Task: estimate the PET-OMat-S (machine-learned potential) result for Fe₂Co₂NiPt₃ (Fmmm).
Answer: arithmetic mean of the Voigt and Reuss shear moduli 99.90 GPa, Young's modulus E in the Hill approximation 249.4 GPa, highest zone-center phonon frequency of the computed cell 252.0 cm⁻¹, alloy formation enthalpy from the P4/mmm parent compounds FeCoNi₂ and FeCoPt₂ 1.020 meV/atom, VRH Poisson's ratio 0.248 and aggregate compressional wave velocity VP 4.647 km/s